DFT results

We ran HSE06 hybrid DFT on the N-for-O substitution in amorphous Ga-Zn oxide with 5 Ga to every 1 Zn (at an O site originally bonded to Ga at 1.81 Å, Ga at 1.87 Å, Ga at 1.96 Å) (remark: a learned potential made the glass; not checked against measurements, and a related check on crystals missed; one site in one model) and found that its reaction energy of filling the O vacancy (negative if favourable) (from ½N2, charge 0 when empty and -1 when filled, Fermi level at the conduction band minimum) is -0.30 eV and its reaction energy of filling the O vacancy (negative if favourable) (from ½N2, charge +2 when empty and -1 when filled, Fermi level at the conduction band minimum) is -2.00 eV.

When the product-complex minimum on the gas-phase potential energy surface for the protolysis HfF₄ + HCl → HfClF₃ + HF (singlet) is calculated with ωB97X-D3(BJ), the H-F distance (bond that the reaction forms) is 0.95 Å and the H-F Mayer bond order (bond that the reaction forms) is 0.89.

When La-substituted wurtzite Al₀.₇₅Sc₀.₂₅N (16.7% cation-site substitution) ((0001) film at -3% biaxial strain, one quasi-random Al28Sc12La8N48 cell) is calculated with r2SCAN meta-GGA (remark: the same calculation in r2SCAN+rVV10 missed its lab check), the electromechanical coupling kt² is 3.5 %.

When As_{O} in B-diniobium pentoxide [C2/c] (on the 8f site with 2 Nb neighbours at a mean 1.94 Å) is calculated with HSE06 hybrid DFT (remark: this charge state isn't settled), the distance from the As atom to its nearest neighbour, O (charge +5) is 1.72 Å, the displacement of the As atom from the lattice site (charge +5) is 1.41 Å, the distance from the As atom to its nearest neighbour, O (charge +3) is 1.79 Å, the displacement of the As atom from the lattice site (charge +3) is 1.23 Å, the distance from the As atom to its nearest neighbour, Nb (charge -1) is 2.24 Å and the displacement of the As atom from the lattice site (charge -1) is 0.46 Å.